First-principles data

At the rVV10 level, Te4BiAs3Cl4 (Cm) shows a m_e* of 0.23 m_e.